Calculated properties

According to LDA, LaMg$_{2}$NbO$_{6}$ (space group #146) has a calculated minimum direct band gap of 3.688 eV.
At the rev-vdW-DF2 level, GaSe$_{3}$Y (space group #160) shows a calculated minimum direct band gap of 0.286 eV.
According to r2SCAN, Li2CaZnSb2 (space group P-4m2) has a calculated minimum direct band gap of 0.982 eV.
At the HSE06 level, Be$_{2}$Hg$_{2}$Te$_{7}$Zn$_{3}$ (space group #160) shows a calculated minimum direct band gap of 1.401 eV.